Simulation summary

crystal  space group  case  theory  remark  result
dissociation of adsorbed SiH2I2 into SiHI2* and H* on Si-terminated NbSi2(10-12) bearing 3.9 N(CH3)2 per nm²  -  cell cross-section 1.53 nm^2  harmonic transition-state theory on r2SCAN+rVV10//rev-vdW-DF2  the same calculation in rev-vdW-DF2 missed its lab check on clean surfaces' barriers; the surface itself rearranges; the layer rearranges into a higher form than its reference, and a lower one may exist; any barrier to entering the layer is left out; only an estimate, as no saddle converged  base-10 logarithm of the reaction probability per incident gas molecule at 300 °C, if not blocked by the layer -4.1
near-interface N_O plus H in an a-SiO2/a-InGaZnO4 stack  -  3.0 Å from interface 1 on the amorphous InGaZnO4 side  r2SCAN  one site in one model; includes a wider rearrangement of the stack; an unsure charge correction; its depth differs with its charge; the passivant doesn't stay bonded at the defect; not checked against measurements  E_b(H) at constant q = +3 (vs. free H atom, E_b > 0 means bound) 2.92 eV
amorphous hydrogenated silicon carbonitride (a-SiCN:H) containing 21 at.% hydrogen (Si46N32C26H28 model)  -  reaction Si-C + H2 → Si-H + H-C of one molecule with one Si-C bond, at a representative 1.96 Å Si–C bond, with the attacked Si coordinated by 3 N and 1 C, and the leaving C by 4 Si at 111°, 122° and 127° to that bond  transition-state theory on r2SCAN+rVV10  not checked against measurements; the glass is a bond-switching model; other bonds change too; no tunnelling or back reaction  log10 of the pre-exponential factor in s⁻¹ at 25 °C, including the zero-point contribution 11.9; log10 of the pre-exponential factor in s⁻¹ at 400 °C, including the zero-point contribution 11.7; log10 of the pre-exponential factor in s⁻¹ at 900 °C, including the zero-point contribution 11.5
SiHCl3 on Si-terminated Mo3Si(110) with 16.3 O atoms per nm² preadsorbed  -  cell cross-section 1.35 nm^2  r2SCAN+rVV10//rev-vdW-DF2  the same calculation in rev-vdW-DF2 missed its lab check on clean surfaces; the surface itself rearranges; the layer rearranges into a lower form than its reference; the search may have missed a lower arrangement of the layer; may include a further rebuilding of the surface; it binds differently on the clean surface  E_ads − E_ads(clean surface), positive if weaker 0.06 eV
amorphous In-Zn-O with In:Zn = 5:1  -  In atom (bonded to 6 O; 2.57 Å from the defect) at an O vacancy (charge +2; the missing O was bonded to 4 In; nearest metals In at 2.4 Å, In at 2.4 Å, In at 2.5 Å, In at 2.6 Å and Zn at 3.7 Å)  HSE06 on r2SCAN geometries  such values missed their lab check, which had only other elements; a learned potential made the glass  ¹¹⁵In NMR quadrupolar coupling parameter C_Q -166 MHz
amorphous In-Ga-O with In:Ga = 1:1  -  O atom (bonded to 3 In; 3.40 Å from the defect) at an O vacancy (charge +2; the missing O was bonded to 3 In and 1 Ga; nearest metals In at 2.3 Å, Ga at 2.4 Å, In at 2.6 Å, In at 2.8 Å and In at 3.8 Å)  LAK on r2SCAN geometries  such values missed their lab check; a learned potential made the glass  electric quadrupole coupling constant C_Q of the O-17 nucleus 3.57 MHz
an extra Sr atom in amorphous sp²-bonded BN  -  charge +2, mean over cells  DD-PBE0 on r2SCAN geometries  not checked against measurements; the glass is a bond-switching model; the glass settles at the lowest site, which raises the barrier  activation barrier for moving 10 Å from the ground-state site 2.87 eV
Cl interfacial diffusion along the coincidence boundary between Cu(111) and 3C-SiC(111) terminated by Si  -  13:9 coincidence cell, rotation angle 13.9°, SiC strained by -1.4% and -1.4%  RPBE  the same calculation in r2SCAN missed its lab check; an idealized interface  ΔE_seg (reference: most stable solute site in bulk Cu, negative = segregation favored) -1.47 eV
a shorted capacitor of polar (Pca21) Hf0.5Zr0.5O2 (111) between Ru(0001) electrodes  -  6 cation planes thick, ordered alloy, hcp Ru strained to fit the film, abrupt single-domain model, polarization counted from cubic fluorite, with Zr in place of all the outermost cations at its top interface, polarized toward the top interface  TASK on r2SCAN+rVV10 geometries  not checked against measurements  out-of-plane internal field E_int in the film (positive if parallel to the polarization) 1.9 MV/cm
MoCp2Cl2 adsorbed on Mo(110) precovered with 9.1 CO per nm²  -  cell cross-section 1.75 nm^2  rev-vdW-DF2  this method missed its lab check on clean surfaces; an adsorbed state may be short-lived  adsorption energy, with more negative values meaning stronger binding -2.11 eV
oxygen vacancy (V_O) close to the interface between amorphous Al2O3 and amorphous SiO2  -  5.2 Å from interface 1 on the amorphous Al2O3 side  r2SCAN  one site in one model; the glass itself may hold the carrier; the same calculation in HSE06 missed its lab check  Fermi level above the amorphous Al2O3 VBM at which charge states 0 and -2 have equal formation energy 4.23 eV
InP  -  Sb hopping between interstitial positions, path: the lowest for long-range travel, charge +3  HSE06  a rival form or path lies close; the same calculation in r2SCAN missed its lab check  lowest eigenvalue of the saddle-point elastic dipole tensor relative to the orientation-averaged ground state (positive for lattice expansion) -5.2 eV; intermediate principal component of the activation elastic dipole, saddle point minus orientation-averaged ground state (positive if it expands the crystal) -4.9 eV; ΔP_max, largest principal elastic dipole of the transition state after subtracting the orientation-averaged ground-state dipole (positive for dilatation of the crystal) 6.2 eV
amorphous In-Ga-Zn-O (In:Ga:Zn = 1:4:1)  -  H atom (neighbours Zn at 1.70 Å (which has 3 O), Ga at 1.80 Å (3 O); nearest O at 2.45 and 2.62 Å) at an O vacancy holding one H (charge -1; as H on metal; the missing O was bonded to 2 Ga and 1 Zn; nearest metals Ga at 1.3 Å, Ga at 1.7 Å, Zn at 2.1 Å, Ga at 3.0 Å and Ga at 3.5 Å)  LAK on r2SCAN geometries  such values missed their lab check, which had only other elements; a learned potential made the glass; metals trap two of the electrons, and in HSE06 such forms are almost never as stable as charge +1  ²H quadrupole coupling constant C_Q 0.050 MHz; asymmetry η_Q of the quadrupole coupling tensor 0.57
wurtzite Zn0.67Mg0.33O containing 4.17 at.% beryllium relative to total cations  -  fully relaxed Zn30Mg16Be2O48 supercell, one special quasi-random structure  r2SCAN+rVV10  not checked against measurements  a 3.215 Å; lattice parameter c 5.122 Å
the reaction CH3CCHC(CH3)O* → CH3C(O)CHCCH2* + H* on Al/Ru-terminated RuAl(110)  -  -  RPBE//rev-vdW-DF2  not checked against measurements  surface reaction energy ΔE, each adsorbate in its own cell -0.27 eV
amorphous In-Ga-Zn-O (In:Ga:Zn = 2:1:2)  -  In atom (neighbours O at 2.09, 2.13, 2.14, 2.21, 2.22 and 2.51 Å; nearest metal Zn at 2.89 Å; 5.32 Å from the defect) at an O vacancy holding one H (charge 0; as H on metal; the missing O was bonded to 2 In and 1 Ga; nearest metals Ga at 1.6 Å, In at 1.7 Å, Ga at 3.3 Å, In at 3.4 Å and Zn at 3.5 Å)  r2SCAN  not checked against measurements; a learned potential made the glass; it may ionize in a larger cell; this method's Ga and In couplings were 30 to 70% too small in two measured radicals; the isotropic part lacks core polarization; this form is never the stable one in HSE06  isotropic part of the ¹¹⁵In hyperfine tensor 105 MHz; smallest-magnitude principal value of the ¹¹⁵In hyperfine tensor 103 MHz; ¹¹⁵In hyperfine interaction along the principal axis of second-strongest coupling 103 MHz; A_max(¹¹⁵In) (hyperfine principal value of largest magnitude) 107 MHz
reaction Ru(acac)2(CO)2* → Ru(acac)(CO)2* + acac* on Ru(0001) precovered with 12.6 Si per nm²  -  1.59 nm² cell, acac: acetylacetonate  optB88-vdW//rev-vdW-DF2  the same calculation in rev-vdW-DF2 missed its lab check on clean surfaces' barriers; the surface itself rearranges; an adsorbed state may be short-lived; the layer has a lower arrangement that the search missed; the search may have missed a lower arrangement of the layer; the path may rise further; only an estimate, as no saddle converged  barrier height from the adsorbed reactant to the transition state 0.85 eV
AlAs  -  defect pair of an O-for-As substitution and a Si-for-Al substitution, ground-state structure at each charge state q  HSE06  not checked against measurements  defect level E(+1/0) − E_v, hydrostatic strain with ΔV/V₀ = -1.5% 0.645 eV; defect level E(+1/0) − E_v, hydrostatic strain with ΔV/V₀ = +1.5% 0.690 eV; charge transition level ε(+1/0) relative to the VBM at +2% biaxial strain in the (001) plane, most favorable defect orientation 0.561 eV; (+1/0) charge transition level above the VBM at -1% strain under uniaxial stress along [110], most favorable defect orientation 0.595 eV; (+1/0) charge transition level above the VBM at +1% strain under uniaxial stress along [110], most favorable defect orientation 0.639 eV
ligand exchange Sn(N(CH3)2)4(g) + SiH2Cl2(g) → Sn(N(CH3)2)3Cl(g) + SiH2ClN(CH3)2(g)  -  -  PBE0-D3(BJ)//ωB97X-D3(BJ)  not checked against measurements  H(products) − H(reactants) at 298 K -79.7 kJ/mol
splitting of surface-bound Al(CH3CH(CH2)CH3) into Al and CH3CH(CH2)CH3 adsorbates on a Ni2Al3(10-11) slab terminated by a layer of aluminum  -  -  optB88-vdW//rev-vdW-DF2  the same calculation in rev-vdW-DF2 missed its lab check  barrier height from the adsorbed reactant to the transition state 0.92 eV
Si  -  Te at a substitutional site, neutral, defect concentration 1 × 10²⁰ cm⁻³  PBEsol (partly with r2SCAN force constants) + T-matrix and Boltzmann transport  the same calculation in r2SCAN missed its lab check; rough, as its electronic state depends on the k-points; sensitive to a small gap between the defect's levels  lattice thermal conductivity at 300 K with defect scattering from the mass difference only 62.5 W m-1 K-1; lattice thermal conductivity κ_L at 300 K including only the force-constant perturbation of the defect 67.9 W m-1 K-1
A-La2O3  -  defect pair of an Al-for-La substitution and a Ge-for-La substitution, charge -1, C1 but nearly Cs symmetry, local vibrational mode: the 3rd highest of 4, mainly a stretch of O-Al  RPBE at r2SCAN's lattice  its lab check passed, but had no case like this  harmonic vibrational frequency 632 1/cm
RuSi  Pm-3m, No. 221  [100] tensile test at a constant confining pressure of 4 GPa, other stresses relaxed, stress and strain measured from the hydrostatically compressed state  r2SCAN  -  dilatation at 1% applied strain in tension 0.6 %; dilatation at 2.5% applied strain in tension 1.4 %; dilatation at 5% applied strain in tension 2.9 %; dilatation at 7.5% applied strain in tension 4.0 %
amorphous In-Ga-O with In:Ga = 1:5  -  Ga atom (with a share of the trapped electrons; neighbours O at 1.86, 1.93 and 1.98 Å; nearest metal Ga at 2.44 Å; 1.39 Å from the defect) at an O vacancy with one H 3.0 Å away (charge -1; as H on metal; the missing O was bonded to 3 Ga; the metals nearest to the vacant site are Ga at 1.4 Å, Ga at 1.7 Å, Ga at 2.2 Å, Ga at 3.5 Å and Ga at 3.5 Å)  LAK ΔSCF on r2SCAN geometries  not checked against measurements; a learned potential made the glass; metals trap two of the electrons, and in HSE06 such forms are almost never as stable as charge +1; includes a lasting rearrangement of the glass; without the cell's charged background, about 0.2 eV higher per unit of positive charge  ΔBE(Ga 2p) relative to the Ga mean in the defect-free film -0.37 eV
reaction Ni(dmap)2* → Ni(dmap)* + dmap* on Ni/Si-terminated NiSi(111) precovered with 3.9 I per nm²  -  1.54 nm² cell, dmap: 1-dimethylamino-2-propoxide  r2SCAN+rVV10//rev-vdW-DF2  the same calculation in rev-vdW-DF2 missed its lab check on clean surfaces' barriers; the clean surface was searched harder than the layer  coverage-induced shift of the transition-state energy from its clean-surface value, both relative to the gas phase 1.09 eV
amorphous Si3N4 with 4.3 NH2/nm² and 4.3 NH/nm²  -  band of the antisymmetric N-H stretch of weakly hydrogen-bonded NH2 bonded to Si (one mode per cell) at the reacting site after the step N-H* + SiMe3(NMe2) → N-SiMe3* + HNMe2, supercell cross-section 1.2 nm²  r2SCAN+rVV10  such values missed their lab check in r2SCAN+rVV10; one small patch, and a learned potential made the glass; the product may have lower forms  harmonic frequency 3527 1/cm; ν̃_harm with H replaced by ²H 2595 1/cm
molybdenite (MoS2)  P6_3/mmc, No. 194  Ru interstitial defect  HSE06  a lower state may be missing; less sure for a partly filled d or f shell; this method missed its lab check  (+2/0) CTL below the CBM 0.84 eV; (0/−1) CTL below the CBM 0.49 eV
tetragonal SrTiO3  -  Co-for-Ti substitution, charge +1, spin 1, about C1 symmetry, nucleus: O with 1 Co at 1.86 Å, 1 Ti at 2.11 Å and 3 Sr at 2.65 to 2.75 Å, 1.86 Å from the atom with the most spin  HSE06  a lower, rearranged state exists; some of the distortion may be the host's own  integrated p spin density inside the atomic PAW sphere -0.113 electrons
a-InGaZnO4 (cooling rate 3 K/ps)  -  Ga atom (bonded to 4 O at 1.82 to 1.95 Å), pristine, quenched model 6  r2SCAN  such values missed their lab check; a learned potential made the glass  ⁷¹Ga quadrupole coupling C_Q (eQV_zz/h) 24.7 MHz; asymmetry η_Q of the quadrupole coupling tensor 0.34
amorphous In-Ga-Zn-O (In:Ga:Zn = 1:1:2)  -  O atom (bonded to 2 Ga and 1 Zn; 3.29 Å from the defect) at an O vacancy (charge 0; the missing O was bonded to 1 In, 1 Ga and 2 Zn; nearest metals Ga at 1.6 Å, In at 1.6 Å, Zn at 2.7 Å, Zn at 2.9 Å and Ga at 3.1 Å)  HSE06 on r2SCAN geometries  such values missed their lab check; a learned potential made the glass  electric quadrupole coupling constant C_Q of the O-17 nucleus 5.34 MHz
shorted capacitor of polar (Pca21) Hf0.5Zr0.5O2 (001) on Ti-ended TiN(111) and under W(110)  -  8 cation planes thick, ordered alloy, rock-salt TiN and bcc W strained to fit the film, abrupt single-domain model, polarization counted from cubic fluorite, polarized away from the top interface  spin-polarized r2SCAN+rVV10 on geometries relaxed without spin  the same calculation in HSE06 missed its lab check; the film became distorted at an interface  φ_Bn at the interface where P points from the electrode into the film 1.40 eV; electron Schottky barrier height with polarization pointing toward the interface 0.38 eV
clean Si0.25Ge0.75(001)-(2×1) surface  -  band of the antisymmetric Ge-H stretch of GeH3 bonded to Si (one mode per cell) at the reacting site after the step GeH4(g) → GeH3* + H* (at the two atoms of one dimer (bare Si and bare Si)), supercell cross-section 2.5 nm²  PBEsol  not checked against measurements; the product may have lower forms  per-cell infrared absorption intensity for light polarized normal to the surface 0.3 km/mol